Simulation summary

1. oxygen-deficient, yttrium-doped HfO<sub>2</sub> in the polar Pca21 structure (compensating vacancies on 3.12% of O sites, dopants on 12.5% of cation sites and filling adjacent cation layers one by one along the c axis), Hf<sub>28</sub>Y<sub>4</sub>O<sub>62</sub> periodic cell, no epitaxial constraint, relaxed lattice: r²SCAN+rVV10 (remark: a more distorted form of the stress-free polar phase is lower) mean atomic charge of O from Bader analysis -1.38 e
2. monoclinic (P21/c) Hf0.5Zr0.5O2 with uncompensated vacancies on 1.56% of the O sites, clamped to the polar phase's (111) plane at -2% biaxial strain, in its own lowest orientation, one quasi-random Hf16Zr16O63 cell: r²SCAN+rVV10 (remark: the monoclinic phase is strongly distorted) mean atomic charge of O from Bader analysis -1.35 e
3. wurtzite BeO doped with 4.17% Mg on the cation sites, fully relaxed, single Be<sub>46</sub>Mg<sub>2</sub>O<sub>48</sub> SQS: r²SCAN+rVV10 mean atomic charge of O from Bader analysis -1.75 e